silicon dangling bond bonded to three N with B substituted for the silicon atom, near the interface of Si3N4 on the polar faces of GaN, 5.1 Å inside the a-Si3N4 layer, measured from interface 2 with the N-face (000-1) of GaN | r2SCAN (remark: one site in one model; not checked against measurements) | passivation reaction energy (negative if exothermic) exchanging atoms with α-rhombohedral B and Si (Fermi level at mid-gap of GaN): -1.35 eV